Within HSE06 on r2SCAN geometries, an In atom (bonded to 5 O; 3.92 Å from the defect) at an O vacancy holding one H (charge +1; as H on metal; the missing O was bonded to 3 In and 1 Zn; nearest metals In at 1.8 Å, In at 2.5 Å, In at 2.8 Å, In at 2.9 Å and Zn at 3.0 Å) in low-density amorphous InGaZnO4 (5.53 g/cm³) (remark: such values missed their lab check, which had only other elements; a learned potential made the glass) is found to have a ¹¹⁵In NQCC (C_Q) of 193 MHz.